Simulation summary

CaGe7Rh3 [R-3c], (10-11) surface plane
functional: r²SCAN+rVV10
surface energy per unit area: 1.4 J m⁻²

AgCuGeTe4Zn [I-4], (123) surface plane
functional: r²SCAN+rVV10
surface energy per unit area: 0.5 J m⁻²

Co3SiU2 [P6_3/mmc], (10-12) surface plane
functional: r²SCAN
surface energy per unit area: 2.1 J m⁻²

BaH2O [P4/nmm], (001) surface plane
functional: r²SCAN
surface energy per unit area: 0.5 J m⁻²

Ag2STe2 [C2/m], (10-1) surface plane
functional: r²SCAN+rVV10
remark: perhaps lowered by a distortion
surface energy per unit area: 0.3 J m⁻²

O40Sr4Ta25 [P2/m], (100) surface plane
functional: r²SCAN
surface energy per unit area: 1.1 J m⁻²

As2InTe [P4/mmm], (100) surface plane
functional: r²SCAN+rVV10
remark: perhaps lowered by a distortion
surface energy per unit area: 0.2 J m⁻²

LiGe3SbTe5 [Cm], (31-2) surface
functional: r²SCAN
surface energy per unit area: 0.2 J m⁻²